DFT results

RPBE//rev-vdW-DF2 predicts that the reaction Mo(N(CH3)2)4* → Mo(CH3NCH2)(N(CH3)2)3* + H* on Mo(110) precovered with 3.4 N(CH3)2 per nm² (1.75 nm² cell) (remark: the barrier may be too low, as DFT didn't follow the whole path; the reactant is unbound in this method, so this means little) has an activation barrier from the adsorbed reactant of 0.27 eV.

optB88-vdW//rev-vdW-DF2 predicts that the bond scission of adsorbed Ru(C₂H₅) that gives Ru(C₂H₄)* and H* on ruthenium (101̄5) (remark: the same calculation in rev-vdW-DF2 missed its lab check; the barrier may be too low, as DFT didn't follow the whole path) has an activation barrier from the adsorbed reactant of 0.19 eV.

rev-vdW-DF2 predicts that the reaction Ta((CH3)3CN)(NH2)* → Ta(NH2)* + (CH3)3CN* on N-terminated ε-TaN(10-11) (remark: this method missed its lab check) has an activation barrier from the adsorbed reactant of 1.15 eV.

rev-vdW-DF2 predicts that the reaction IrCp(CO)* → Ir(CO)* + (Cp)* on Al/Ir-terminated IrAl(110) (remark: this method missed its lab check) has an activation barrier from the adsorbed reactant of 1.00 eV.

rev-vdW-DF2 gives the bond scission of adsorbed (CH₃)₂NNH₂ that gives CH₃N(CH₂)NH₂* and H* on iridium (111) (remark: this method missed its lab check) an activation barrier from the adsorbed reactant of 0.74 eV and an energy of the transition state relative to the gas-phase reactant of -1.11 eV.

rev-vdW-DF2 gives the reaction RhCp(CO)2* → Rh(CO)2* + (Cp)* on Rh(111) precovered with 12.7 H per nm² (1.57 nm² cell) (remark: this method missed its lab check on clean surfaces' barriers; DFT didn't follow the whole path) an activation barrier from the adsorbed reactant of 0.61 eV and an energy of the transition state relative to the gas-phase reactant of -1.97 eV.

rev-vdW-DF2 gives I atom transfer from adsorbed SiI₄ to the Si-terminated CoSi₂(111) surface, leaving SiI₃* (remark: this method missed its lab check) an activation barrier from the adsorbed reactant of 0.17 eV and an energy of the transition state relative to the gas-phase reactant of -0.56 eV.

r2SCAN+rVV10//rev-vdW-DF2 predicts that the reaction Ti(N(CH3)2)2Cl* → Ti(N(CH3)2)2* + Cl* on Si-terminated C49-TiSi2(021) (axes a < c < b) (remark: the same calculation in rev-vdW-DF2 missed its lab check) has an activation barrier from the adsorbed reactant of 0.62 eV.